* wurtzite gallium mononitride, Be-Ca pair (Be_Ga–Ca_Ga), charge -1, spin 1/2, about C1 symmetry, nucleus: Ga with 4 N at 1.94 to 1.96 Å, 3.25 Å from the atom with the most spin: DD-PBE0 on HSE06 geometries C_Q(⁶⁹Ga) -8.57 MHz, integrated spin magnetization in the atom's Voronoi volume -0.002 electrons
* beta-gallium sesquioxide, Mg-S pair (Mg_Ga–S_O), charge 0, spin 1/2, on the O site with 3 Ga at a mean 1.91 Å and the Ga site with 6 O at a mean 2.00 Å, about C1 symmetry, nucleus: Ga with 5 O at 1.93 to 2.08 Å and 1 S at 2.33 Å, 2.33 Å from the atom with the most spin: DD-PBE0 on HSE06 geometries (remark: this charge is never the stable one) C_Q(⁶⁹Ga) -5.62 MHz, integrated spin magnetization in the atom's Voronoi volume -0.002 electrons